With vdW-DF-C09, we obtain for Te substituting for Cu (site 1 of 2) in Cu3PS4 (space group Pmn21) (1 in 12) a net spin moment of the cell of 1 μB and a largest spin moment on one atom of 0.466 μB. Calculations on a neutral fluorine self-interstitial (F_i) in tetragonal potassium tetrafluoridobromate(III) (KBrF4) (space group I4/mcm, #140) (24-site supercell) with r²SCAN+D4 yield a net spin moment of the cell of 1 μB and a largest spin moment on one atom of 0.415 μB. With PBEsol+U, we obtain for Cu substituting for Cd in CdInGaO4 (space group Cm) (1 in 4) a net spin moment of the cell of 1 μB and a largest spin moment on one atom of 0.678 μB. Calculations on Sn substituting for W in WV2O6 (space group P42/mnm) (1 in 4) with HSEsol yield a net spin moment of the cell of 14 μB and a largest spin moment on one atom of 1.615 μB.